Calculated properties

When Hf2GeSiO8 (space group I-4) (-3% axial strain in the [100] direction) is calculated with MACE-MPA-0 (machine-learned potential), the volume is 10 Å3/atom.
When Ta2VP3 (tantalum vanadium phosphide) (space group P-6) is calculated with DFT-PBEsol, the volume is 17 Å3/atom.
We ran MACE-MPA-0 (machine-learned potential) on the Ca-Ag-In compound Ca6AgIn (space group P-6m2) and found that its volume is 33 Å3/atom.
When NaTaN2 (sodium tantalum nitride) (space group R-3m) is calculated with DFT-r2SCAN, the volume is 12 Å3/atom.